Calculated properties

cesium strontium iridium oxide (Cs2Sr2IrO6) (C2/m) | r²SCAN | cell volume per atom 20 Å³ per atom